DFT results

Within DD-PBE0, diffusion of the O vacancy along the Σ13 (510)[001] symmetric tilt grain boundary in rock-salt MgO (charge 0) (remark: not checked against measurements; not relaxed in its magnetic state) is found to have a migration barrier (along [001]) of 3.46 eV, a migration barrier (along [1-50]) of 3.98 eV, a migration barrier in the easiest direction minus the bulk's of -1.49 eV and a migration barrier in the easiest direction minus the bulk's, plus the segregation energy of -2.16 eV. the gas-phase reaction HfCp2Cl2 + Si(OH)(NH2)3 → Hf(OSi(NH2)3)CpCl2 + CpH (second reactant: a molecular model of a silanol on nitride; surface modeled: silicon nitride) was studied in transition-state theory with Eckart tunneling on PBE0-D3(BJ)//ωB97X-D3(BJ) (remark: not checked against measurements; another of the model's groups binds in the highest saddle, which may lie too low), where its log10 of the rate constant in cm³ molecule⁻¹ s⁻¹ (100 °C, high-pressure limit) equals -21.3, its log10 of the rate constant in cm³ molecule⁻¹ s⁻¹ (200 °C, high-pressure limit) equals -20.5, its log10 of the rate constant in cm³ molecule⁻¹ s⁻¹ (300 °C, high-pressure limit) equals -19.9 and its log10 of the rate constant in cm³ molecule⁻¹ s⁻¹ (400 °C, high-pressure limit) equals -19.5. A Cr_Si center in beta-Si3N4 (μ_tot(q = -1) = 3 μB, μ_tot(q = -2) = 4 μB) was studied in HISS (remark: such values missed their lab check), where its relaxation energy (charge -1, from the geometry of charge -2) equals 0.86 eV, its Huang Rhys factor (charge -1, from the geometry of charge -2) equals 12, its effective phonon energy (charge -1, along the -1/-2 configuration coordinate) equals 63 meV, its relaxation energy (charge -2, from the geometry of charge -1) equals 0.84 eV, its Huang Rhys factor (charge -2, from the geometry of charge -1) equals 12 and its effective phonon energy (charge -2, along the -1/-2 configuration coordinate) equals 60 meV. Within TASK, an As dangling bond (backed by one As, one Ga and one In) with O in place of the As near the interface of Al2O3 on As-terminated In0.5Ga0.5As(001) (0.9 Å inside the In0.5Ga0.5As from interface 1, where its top As-terminated (001) surface meets Al2O3) (remark: one site in one model; shallow levels aren't counted; includes a wider rearrangement of the stack) is found to have a stable charge across the gap of In0.5Ga0.5As of -2 e. Within ωB97M-V/SMD//B3LYP-D4, the first transition state in the aqueous cleavage of the Sn-O bond of Sn(OH)3-OSn(OH)3 (a cluster model of SnO2) by HF with H3O⁺ (3 further explicit waters, etchant at 1 mol/L, its parts already together, a path on which the metal first binds the new group; at this point: Sn-F forms) is found to have a Sn-O Wiberg bond order (bond to the leaving group) of 0.47, an intrinsic atomic orbital charge on the central Sn of 2.00 e, an intrinsic atomic orbital charge on the leaving O of -0.83 e and a Sn-F Wiberg bond order (forming bond) of 0.05. Within transition-state theory on PBEsol with r2SCAN+rVV10's prefactor, a single Ru atom adsorbed on the Cu(110) surface at a biaxial tensile strain of 1.5% (remark: not checked against measurements; the adatom is metastable, as it's lower once it enters or rearranges the surface) is found to have a rate per path of hopping in the second easiest direction (25 °C) of 4.9e-23 s⁻¹, a rate per path of hopping in the second easiest direction (100 °C) of 5.1e-16 s⁻¹, a rate per path of hopping in the second easiest direction (250 °C) of 5e-08 s⁻¹ and a rate per path of hopping in the second easiest direction (400 °C) of 0.0014 s⁻¹. Within ωB97M-V//r2SCAN+rVV10, the etch step (*Si)2SiF2 + H2O2(g) → (*Si)SiF2(OH) + *Si(OH) (H2O2 breaking the Si-Si back bond; once the site has reacted with 1 HF) on Si(111) whose top-layer Si atoms each carry one H (lateral cell area of 1.15 nm²) (remark: not checked against measurements) is found to have a reaction energy (from the separated reactants to the product) of -4.93 eV. the I-elimination step SiIOCH(CH2N(CH3)2)(CH3)(ad) → SiOCH(CH2N(CH3)2)(CH3)(ad) + I(ad) on the Ni termination of δ-Ni2Si(100) (axis convention b < a < c) was studied in RPBE//rev-vdW-DF2 (remark: the saddle is mainly another motion than the bond's breaking), where its activation barrier from the adsorbed reactant equals 0.23 eV.